Calculated properties

Calculations on neutral He in an interstitial position in AtCa₂Sb (R3̄m) (28-atom simulation cell, with respect to the elemental phases) with mBEEF (remark: doubtful: it includes the strain energy of another functional's geometry) yield a defect formation energy of 0.5 eV. With DFT (r2SCAN), we obtain for a neutral Se self-interstitial in ZrReSe₄ (zirconium rhenium selenide) (P1̄) (36-atom simulation cell, with respect to the elemental phases) (remark: doubtful: it includes the strain energy of another functional's geometry) a defect formation energy of 1.8 eV. Calculations on a neutral Ti-on-Mo antisite defect (site 4 of 4) in intermetallic TiMo₇ (P4/mmm) (32-atom host supercell, Mo-rich regime) with DFT-LDA (remark: doubtful: it includes the strain energy of another functional's geometry) yield a defect formation energy of 0.4 eV. Calculations on neutral C in an interstitial position in AsGe₅La₈ (I4̄) (28-atom simulation cell, with respect to the elemental phases) with DFT (PBEsol) yield a defect formation energy of 1.3 eV. With PET-OMat-S (machine-learned potential), we obtain for a neutral vacancy on the Sn sublattice (next to 4 Ge) in Ge₄SiSn (Pm) (24-atom simulation cell, with respect to the elemental phases) a defect formation energy of 2.0 eV. Calculations on a neutral Zr self-interstitial in intermetallic Zr₄ZnGa (I422) (24-atom simulation cell, with respect to the elemental phases) with DFT (r2SCAN) yield a defect formation energy of 3.9 eV. With DFT (PBEsol), we obtain for neutral Li in an interstitial position in As₂Ga₃InP₂ (Amm2) (32-atom simulation cell, with respect to the elemental phases) a defect formation energy of 0.2 eV. With hybrid DFT (HSE06), we obtain for a neutral Ni self-interstitial in TaNiTe₂ (tantalum nickel telluride) (Pmna) (32-atom simulation cell, with respect to the elemental phases) (remark: doubtful: it includes the strain energy of another functional's geometry) a defect formation energy of 0.5 eV. With DFT (r2SCAN), we obtain for a neutral Mg-on-Pd antisite defect in intermetallic Mg₃Pd (P6₃cm) (24-atom host supercell, Pd-rich regime) a defect formation energy of 2.9 eV. Calculations on a neutral vacancy on the Ga sublattice (site 3 of 3) in As₄Ga₅Sb (I4̄m2) (30-atom simulation cell, with respect to the elemental phases) with DFT (r2SCAN) yield a defect formation energy of 2.6 eV. With DFT (r2SCAN), we obtain for a neutral Se vacancy (site 4 of 5) in Ga8Se5S3 (P3m1) (48-atom cell, from the pure elements) (remark: doubtful: it includes the strain energy of another functional's geometry) a defect formation energy of 2.9 eV. Calculations on a neutral Pd-on-Te antisite (4-fold site) in Pd3Te8 (R-3) (33-atom cell, Pd-rich) with rev-vdW-DF2 (remark: doubtful: it includes the strain energy of another functional's geometry) yield a defect formation energy of 0.9 eV.